First-principles data

| Compound | Case | Method | Remark | Result |
|---|---|---|---|---|
| interstitially incorporated Ir in amorphous Na2Si2O5 | q = +1, midgap Fermi level, mean over the most stable site in each supercell | r2SCAN | not checked against measurements; a learned potential made the glass | insertion energy relative to bulk Ir 3.51 eV; insertion energy relative to an isolated Ir atom -3.59 eV |
| bilayer of BiTeBr (Te-Bi-Br from the bottom) in AbC AbC stacking | bottom-up stacking notation, uppercase anions | rev-vdW-DF2 | not checked against measurements | Δφ (electrostatic potential in vacuum, above minus below) -1561.9 mV; interlayer shear phonon frequency with the layers treated as rigid 13.3 1/cm; out-of-plane rigid-layer mode frequency 21.7 1/cm |
| CoH(PF3)4* ⟶ CoH(PF3)3* + PF3* on Co/Si-terminated CoSi(100) with an H areal density of 10.2 atoms per nm² | A = 1.56 nm² | RPBE//rev-vdW-DF2 | only an estimate, as no saddle converged; the clean surface's value is doubtful | ΔEa,app (covered − clean), with gas-phase reference states 2.11 eV |
| reaction MoH2Cp2* → MoH2(Cp)* + (Cp)* on Si-terminated tetragonal MoSi2(112) precovered with 7.3 H per nm² | A = 1.65 nm² | harmonic transition-state theory on RPBE//rev-vdW-DF2 | the surface itself rearranges; the layer rearranges into a higher form than its reference, and a lower one may exist; DFT didn't follow the whole path; may be too fast, as any rise to the separated fragments isn't counted | 200 °C forward rate constant, log10(k/s⁻¹) -15.5; 300 °C forward rate constant, log10(k/s⁻¹) -10.7; 400 °C forward rate constant, log10(k/s⁻¹) -7.2; log10 of the reactive uptake coefficient at 300 °C, excluding site blocking by the layer -28.9 |
| OH-terminated amorphous HfO2 (6.7 OH nm⁻²) | C atom (in C3H9Si; bonded to 3 H and Si; one of 3 alike) of the adsorbed product of the step O-H* + SiMe3(NMe2) → O-SiMe3* + HNMe2, adsorbed at a surface density of 0.84 × 10¹⁴ per cm² | r2SCAN ΔSCF on r2SCAN+rVV10 geometries | not checked against measurements; one small patch, and a learned potential made the glass; the product may have lower forms | initial-state term of the carbon 1s core-level shift (CLS), taking carbon bonded to 3 H and Si in an isolated (CH₃)₃SiN(CH₃)₂ molecule as zero -0.11 eV |
| Si–Si bond cleavage in the silicon cluster model SiH3-SiH3 by OH⁻ in aqueous solution | 4 added explicit waters, c(etchant) = 1 mol/L, along the associative path | ωB97M-V/C-PCM//B3LYP-D4 | this method missed its lab check | G_rel of the reactant complex (RC) at 25 °C, with the infinitely separated reactants set to zero 36.6 kJ/mol; ΔG‡(TS1) vs. separated reactants (Si–O formation, 25 °C) 40.6 kJ/mol; ΔG of the first intermediate (adduct) vs. separated reactants at 25 °C 30.5 kJ/mol; Gibbs free energy of TS2 (Si–Si bond cleavage) relative to the separated reactants at 25 °C 38.4 kJ/mol; second-intermediate free energy referenced to the free reactants (bond broken, entering group bonded to the centre, 25 °C) 22.5 kJ/mol; Gibbs free energy change at 25 °C from the isolated reactants to the third transition state (transfer of hydrogen) 22.4 kJ/mol |
| rutile SnO2 | F-Ga pair (F_O–Ga_Sn), net charge +1, electron spin 1/2, roughly Cs local symmetry | HSE06 | - | sum of F atomic spin populations 0.00 electrons; sum of Ga atomic spin populations -0.01 electrons; sum of O atomic spin populations 1.02 electrons; sum of Sn atomic spin populations -0.01 electrons |
| interstitially incorporated Al in amorphous TiB2 | geometry-optimized from the largest cavities, site average | PBEsol on r2SCAN geometries | not checked against measurements; a learned potential made the glass; the glass settled further at some sites; an estimate, as the glass settled further at some sites | insertion energy relative to bulk Al 0.00 eV |
| a-InGaZnO4 (6.9 OH/nm²) | band of the skeletal bend at C bonded to three C and N (mixed with the rock of CH3 bonded to C; the 2nd highest in wavenumber of 3 such; one mode per cell) at the reacting site before the step O-SiH2(NHtBu)* + H2O → O-SiH2(OH)* + tBuNH2 (earlier: SiH2(NHtBu)2 binds at O-H and loses NHtBu as tBuNH2), simulation cell of 1.2 nm² | rev-vdW-DF2 | such values missed their lab check in r2SCAN+rVV10; one small patch, and a learned potential made the glass | harmonic vibrational wavenumber ν̃ 390 1/cm |
| interstitially incorporated Na in amorphous Ir45Ta55 | geometry-optimized from the largest cavities, site average | r2SCAN | not checked against measurements; a learned potential made the glass | insertion energy relative to bulk Na 2.61 eV; E_sol at the TS of the minimum-barrier hop (vs. bulk Na) 4.16 eV |
| α-quartz SiO2(10-10) with 7.6 vicinal silanols per nm² | etch step (*O)2SiF2 + HF(g) + HF(g) → (*O)SiF3 + *OH + HF(g) (HF breaking the Si-O back bond, with a second HF as the proton's relay; once the site has reacted with 1 HF), 1.31 nm² cell | transition-state theory on rev-vdW-DF2//r2SCAN+rVV10 | r2SCAN+rVV10 missed its lab check on barriers; a higher saddle may lie on the way | log10 of the rate constant in s⁻¹ for reaction from the adsorbed state at 25 °C -17.5; log10 of the rate constant in s⁻¹ for reaction from the adsorbed state at 250 °C -5.4; log10 of the rate constant in s⁻¹ for reaction from the adsorbed state at 600 °C 1.0 |
| gas-phase insertion reaction of SiHCl with NiCl2 giving Ni(SiHCl2)Cl | - | r2SCAN-D4//ωB97X-D3(BJ) | the same calculation in ωB97M-V missed its lab check on transition metals' reaction enthalpies; an atom bridges the metal and another atom in the product | 298 K reaction enthalpy -223.0 kJ/mol |